crystal; case; method; forming Zn–I bond length [Å]; MBO(Zn···I) for the bond being formed
TS for the homogeneous vapor-phase exchange of ligands that converts MoO₂I₂ and Zn(C₂H₅)₂ into MoO₂(C₂H₅)I and Zn(C₂H₅)I; on the singlet potential energy surface; ωB97X-D3(BJ); 3.10; 0.08